Computed values

* polar orthorhombic (Pca21) ZrO2 with Ce on 6.25% of the cation sites, stress-free, one quasi-random Zr30Ce2O64 cell: r2SCAN (remark: not checked against measurements) ⟨ε∞⟩ 5.16
* interstitial Zn in OH-containing a-SiO2 at one OH group per six Si, total cell charge +2, mean over cells of the lowest-energy site: r2SCAN (remark: the glass is a bond-switching model) net atomic charge of Zn from Bader analysis 1.45 e, M_tot 0 μB